Computed values

When Si-N bond breaking in silicon nitride (modeled by the cluster Si(NHSiH3)(OH)2-NHSiH3) by an aqueous etchant of HF plus H3PO4 (reactants plus 3 explicit H2O, preformed etchant complex conc. 1 M, associative mechanism) is calculated with ωB97M-V/SMD//B3LYP-D4 (remark: this method missed its lab check; ωB97M-V's Si-N barriers are far below those from measured etch rates), the gas-phase electronic contribution to ΔG‡ at 25 °C is -63.3 kJ/mol, the solvation contribution to the Gibbs free energy of activation (implicit solvent, 25 °C) is 26.9 kJ/mol, the ΔZPE‡ at 25 °C is 12.5 kJ/mol, the thermal enthalpy correction to ΔG‡ (excluding ZPE) at 25 °C is -4.5 kJ/mol and the −TΔS‡ at 25 °C is 67.0 kJ/mol.
We ran ωB97M-V/SMD//B3LYP-D4 on the wet chemical oxidation of the Ga-As bond in GaAs (cluster model Ga(OH)2(H2O)-AsH2) by aqueous Cl2 (3 extra explicit H2O, [etchant] = 1 M, multistep oxidation pathway) (remark: this method missed its lab check; rough, as its top isn't a saddle; the metal has fewer neighbors than in many solids, so may react far more easily than its film; the metal may hold too few waters; ωB97M-V's barriers on metals are below measured ones) and found that its gas-phase electronic contribution to ΔG‡ at 25 °C is -141.6 kJ/mol, its solvation contribution to the Gibbs free energy of activation (implicit solvent, 25 °C) is 77.3 kJ/mol, its ΔZPE‡ at 25 °C is 12.9 kJ/mol, its thermal enthalpy correction to ΔG‡ (excluding ZPE) at 25 °C is -4.9 kJ/mol and its −TΔS‡ at 25 °C is 65.5 kJ/mol.
We ran ωB97M-V/SMD//B3LYP-D4 on Si–Br bond rupture by F⁻(aq) in the post-halogen-etch silicon model cluster Si(SiH3)3–Br (2 additional explicit water molecules, 1 M etchant, associative mechanism) (remark: this method missed its lab check; rough, as its top isn't a saddle) and found that its gas-phase electronic contribution to ΔG‡ at 25 °C is -98.7 kJ/mol, its solvation contribution to the Gibbs free energy of activation (implicit solvent, 25 °C) is 71.6 kJ/mol, its ΔZPE‡ at 25 °C is 6.6 kJ/mol, its thermal enthalpy correction to ΔG‡ (excluding ZPE) at 25 °C is 2.9 kJ/mol and its −TΔS‡ at 25 °C is 43.6 kJ/mol.
When the aqueous cleavage of the Si-Si bond of Si(OH)3-SiH2BH3⁻ (a cluster model of boron-doped silicon) by water (in neat water with 3 additional explicit waters, associative route) is calculated with ωB97M-V/SMD//B3LYP-D4 (remark: this method missed its lab check), the gas-phase electronic contribution to ΔG‡ at 25 °C is 113.8 kJ/mol, the solvation contribution to the Gibbs free energy of activation (implicit solvent, 25 °C) is -12.1 kJ/mol, the ΔZPE‡ at 25 °C is 8.6 kJ/mol, the thermal enthalpy correction to ΔG‡ (excluding ZPE) at 25 °C is -5.9 kJ/mol and the −TΔS‡ at 25 °C is 55.2 kJ/mol.
When the breaking of the Ge-O bond in a cluster model of SiGe oxide, Ge(OH)2F-OSiH3, on reaction with H3PO4 in the aqueous phase (3 additional explicit water molecules, 1 M etchant, associative mechanism) is calculated with ωB97M-V/SMD//B3LYP-D4 (remark: this method missed its lab check), the gas-phase electronic contribution to ΔG‡ at 25 °C is 87.9 kJ/mol, the solvation contribution to the Gibbs free energy of activation (implicit solvent, 25 °C) is -36.7 kJ/mol, the ΔZPE‡ at 25 °C is 3.0 kJ/mol, the thermal enthalpy correction to ΔG‡ (excluding ZPE) at 25 °C is -1.2 kJ/mol and the −TΔS‡ at 25 °C is 3.9 kJ/mol.
When water attack on the SiN_x model cluster SiF3-N(SiH3)2 in the aqueous phase with rupture of the Si–N bond (in neat water with 4 additional explicit waters, associative route) is calculated with ωB97M-V/SMD//B3LYP-D4 (remark: this method missed its lab check; ωB97M-V's Si-N barriers are far below those from measured etch rates), the gas-phase electronic contribution to ΔG‡ at 25 °C is 5.3 kJ/mol, the solvation contribution to the Gibbs free energy of activation (implicit solvent, 25 °C) is -37.9 kJ/mol, the ΔZPE‡ at 25 °C is 5.1 kJ/mol, the thermal enthalpy correction to ΔG‡ (excluding ZPE) at 25 °C is -5.2 kJ/mol and the −TΔS‡ at 25 °C is 64.5 kJ/mol.
When the aqueous reaction of the HF2⁻ ion with Ga(OH)2(H2O)–OSi(OH)3 (a molecular model of gallium silicate) to cleave the Ga–O linkage (3 extra explicit H2O, [etchant] = 1 M, incoming ligand coordinates to the metal first) is calculated with ωB97M-V/SMD//B3LYP-D4 (remark: this method missed its lab check; the metal has fewer neighbors than in many solids, so may react far more easily than its film; the metal may hold too few waters; ωB97M-V's barriers on metals are below measured ones; forms with a further bridge, which can be much lower, were left out), the gas-phase electronic contribution to ΔG‡ at 25 °C is 95.2 kJ/mol, the solvation contribution to the Gibbs free energy of activation (implicit solvent, 25 °C) is -60.9 kJ/mol, the ΔZPE‡ at 25 °C is -1.2 kJ/mol, the thermal enthalpy correction to ΔG‡ (excluding ZPE) at 25 °C is -1.0 kJ/mol and the −TΔS‡ at 25 °C is 1.9 kJ/mol.
We ran ωB97M-V/SMD//B3LYP-D4 on aqueous Ge–H oxidation of germanium, modeled as a Ge(GeH3)3-H cluster, with H2SO5 as the oxidant (3 more explicit waters, c(etchant) = 1 mol/L, etchant preassembled, oxidation in one step) (remark: this method missed its lab check; B3LYP-D4 and ωB97M-V disagree, so the saddle may be misplaced; probably too high, as this functional overestimates saddles with a long O-O bond; ωB97M-V's barriers for Ge and SiGe are far above those from measured etch rates) and found that its gas-phase electronic contribution to ΔG‡ at 25 °C is 84.3 kJ/mol, its solvation contribution to the Gibbs free energy of activation (implicit solvent, 25 °C) is -14.1 kJ/mol, its ΔZPE‡ at 25 °C is -6.6 kJ/mol, its thermal enthalpy correction to ΔG‡ (excluding ZPE) at 25 °C is 3.1 kJ/mol and its −TΔS‡ at 25 °C is 48.3 kJ/mol.
When the aqueous TaO(OH)2-OTaO(OH)2 + OH⁻ reaction (Ta–O cleavage, Ta2O5 cluster model) (hydrolytic pathway, 1 M etchant, 3 added explicit waters) is calculated with ωB97M-V/SMD//B3LYP-D4 (remark: this method missed its lab check; the metal has fewer neighbors than in many solids, so may react far more easily than its film; the metal may hold too few waters; ωB97M-V's barriers on metals are below measured ones; forms with a further bridge, which can be much lower, were left out), the gas-phase electronic contribution to ΔG‡ at 25 °C is 40.7 kJ/mol, the solvation contribution to the Gibbs free energy of activation (implicit solvent, 25 °C) is 10.5 kJ/mol and the ΔZPE‡ at 25 °C is -1.2 kJ/mol.
When the aqueous oxidation of the Si-C bond of Si(OH)F2-CH2SiH3 (a cluster model of SiC or SiCO) by H2SO5 (3 further explicit waters, etchant at 1 mol/L, its parts already together, multistep oxidation) is calculated with ωB97M-V/SMD//B3LYP-D4 (remark: this method missed its lab check; probably too high, as this functional overestimates saddles with a long O-O bond), the gas-phase electronic contribution to ΔG‡ at 25 °C is 56.6 kJ/mol, the solvation contribution to the Gibbs free energy of activation (implicit solvent, 25 °C) is 33.4 kJ/mol, the ΔZPE‡ at 25 °C is -4.3 kJ/mol, the thermal enthalpy correction to ΔG‡ (excluding ZPE) at 25 °C is 3.0 kJ/mol and the −TΔS‡ at 25 °C is 45.4 kJ/mol.
When the wet chemical oxidation of the Al-P bond in AlP (cluster model Al(OH)2(H2O)-PH2) by aqueous Br2 (3 extra explicit H2O, [etchant] = 1 M, multistep oxidation pathway) is calculated with ωB97M-V/SMD//B3LYP-D4 (remark: this method missed its lab check; rough, as its top isn't a saddle; the metal has fewer neighbors than in many solids, so may react far more easily than its film; the metal may hold too few waters; ωB97M-V's barriers on metals are below measured ones), the gas-phase electronic contribution to ΔG‡ at 25 °C is -147.3 kJ/mol, the solvation contribution to the Gibbs free energy of activation (implicit solvent, 25 °C) is 83.8 kJ/mol, the ΔZPE‡ at 25 °C is 9.8 kJ/mol, the thermal enthalpy correction to ΔG‡ (excluding ZPE) at 25 °C is -2.3 kJ/mol and the −TΔS‡ at 25 °C is 60.3 kJ/mol.
When the aqueous oxidation of the Si-P bond of SiH2(OH)-PH2 (a cluster model of phosphorus-doped silicon) by H2O2 with HF (3 extra explicit H2O, preassociated etchant at 1 mol/L, multistep oxidation) is calculated with ωB97M-V/SMD//B3LYP-D4 (remark: this method missed its lab check), the gas-phase electronic contribution to ΔG‡ at 25 °C is 35.8 kJ/mol, the solvation contribution to the Gibbs free energy of activation (implicit solvent, 25 °C) is 16.6 kJ/mol, the ΔZPE‡ at 25 °C is -2.4 kJ/mol, the thermal enthalpy correction to ΔG‡ (excluding ZPE) at 25 °C is 3.1 kJ/mol and the −TΔS‡ at 25 °C is 42.8 kJ/mol.
We ran ωB97M-V/SMD//B3LYP-D4 on the aqueous-phase hydrolysis of the In-N linkage by H3O⁺ in the InCl2(H2O)-NHIn(OH)2(H2O) cluster representing InN (hydrolytic pathway, 1 M etchant, 3 added explicit waters) (remark: this method missed its lab check; the metal has fewer neighbors than in many solids, so may react far more easily than its film; the metal may hold too few waters; ωB97M-V's barriers on metals are below measured ones; forms with a further bridge, which can be much lower, were left out) and found that its gas-phase electronic contribution to ΔG‡ at 25 °C is 140.4 kJ/mol, its solvation contribution to the Gibbs free energy of activation (implicit solvent, 25 °C) is -72.2 kJ/mol, its ΔZPE‡ at 25 °C is -1.7 kJ/mol, its thermal enthalpy correction to ΔG‡ (excluding ZPE) at 25 °C is -3.1 kJ/mol and its −TΔS‡ at 25 °C is 6.2 kJ/mol.
When the aqueous cleavage of the Si-N bond of SiCl(OH)2-NHSiH3 (a cluster model of nitride with leftover Cl) by HF with HCl (reactants plus 3 explicit H2O, preformed etchant complex conc. 1 M, associative mechanism) is calculated with ωB97M-V/SMD//B3LYP-D4 (remark: this method missed its lab check; ωB97M-V's Si-N barriers are far below those from measured etch rates), the gas-phase electronic contribution to ΔG‡ at 25 °C is -61.8 kJ/mol, the solvation contribution to the Gibbs free energy of activation (implicit solvent, 25 °C) is 25.7 kJ/mol, the ΔZPE‡ at 25 °C is 18.7 kJ/mol, the thermal enthalpy correction to ΔG‡ (excluding ZPE) at 25 °C is -1.3 kJ/mol and the −TΔS‡ at 25 °C is 58.2 kJ/mol.
We ran ωB97M-V/SMD//B3LYP-D4 on aqueous HF2⁻ attack on the Sn-O bond joining Sn(CH3)(OH)2 and OSn(OH)2CH3 in a tin-oxo resist cluster model (3 extra explicit H2O, [etchant] = 1 M, incoming ligand coordinates to the metal first) (remark: this method missed its lab check; the metal has fewer neighbors than in many solids, so may react far more easily than its film; the metal may hold too few waters; ωB97M-V's barriers on metals are below measured ones; forms with a further bridge, which can be much lower, were left out) and found that its gas-phase electronic contribution to ΔG‡ at 25 °C is -29.1 kJ/mol, its solvation contribution to the Gibbs free energy of activation (implicit solvent, 25 °C) is 54.8 kJ/mol, its ΔZPE‡ at 25 °C is 1.9 kJ/mol, its thermal enthalpy correction to ΔG‡ (excluding ZPE) at 25 °C is 0.3 kJ/mol and its −TΔS‡ at 25 °C is -1.1 kJ/mol.
When the aqueous cleavage of the Ti-O bond of TiF3-OTi(OH)3 (a cluster model of TiO2) by H3PO4 (3 further explicit waters, etchant at 1 mol/L, a path on which the metal first binds the new group) is calculated with ωB97M-V/SMD//B3LYP-D4 (remark: this method missed its lab check; the metal has fewer neighbors than in many solids, so may react far more easily than its film; the metal may hold too few waters; ωB97M-V's barriers on metals are below measured ones; forms with a further bridge, which can be much lower, were left out), the gas-phase electronic contribution to ΔG‡ at 25 °C is -57.5 kJ/mol, the solvation contribution to the Gibbs free energy of activation (implicit solvent, 25 °C) is 106.4 kJ/mol, the ΔZPE‡ at 25 °C is -1.8 kJ/mol, the thermal enthalpy correction to ΔG‡ (excluding ZPE) at 25 °C is -3.4 kJ/mol and the −TΔS‡ at 25 °C is 6.6 kJ/mol.